DFT results

| Compound | Symmetry | Method | 400–700 nm absorption cross section per volume of a sphere in water in the small-particle limit [μm²/μm³] | 700–1350 nm absorption cross section per volume of a sphere in water in the small-particle limit [μm²/μm³] |
|---|---|---|---|---|
| La2Ni4RhSb3 | No. 115 | r2SCAN | 18 | 6.6 |
| Ni4Ge3Te | Pmm2 | r2SCAN | 18 | 5.2 |